DFT results

r²SCAN gives MgY2Rh3(10-10) surface (P-3m1, No. 164) (film 4.0 angstroms in thickness) an E_vac − EF of 3.02 eV. PBEsol gives Cu_Ni in ScMnNi4 (F-43m, No. 216) (1 out of 16) a substitutional energy of 0.29 eV. r²SCAN gives Va_O^{×} (next to 1 Ge and 2 Zr) in Zr2TiGeO8 (C2/m, No. 12) (36-atom simulation cell) a calculated maximum bandgap in the neighbourhood of the Fermi energy of 2.401 eV and a calculated E_LUMO − E_HOMO of 2.401 eV. WC gives AgCu2Al4 (I4mm, No. 107) a N(E) within ~0.2 eV of EF of 0.335 states/eV per atom. HSE06 gives Co_Al in Hf5Al2N3 (R-3m, No. 166) (1 out of 8) a total spin moment per cell of 2.743 Bohr magnetons and a largest local spin magnetic moment μ_spin of 2.443 Bohr magnetons. PBEsol predicts that Pd_Cu in Pt3AgCu2Al2 (Pmmm, No. 47) (1 out of 8) has a substitutional energy of -0.39 eV. MS0 predicts that Al substituting for Zn (site 2 of 2) in MgCdZnSe3 (P3m1) (1 in 6) (remark: doubtful: the moment doesn't fit the electron count, so bands are partly filled on this k-mesh) has a total spin moment per cell of 0.552 Bohr magnetons and a largest local spin magnetic moment μ_spin of 0.045 Bohr magnetons. PBEsol predicts that BaZnO2 (P3121, No. 152) has an enthalpy of formation of -2.10 eV/atom.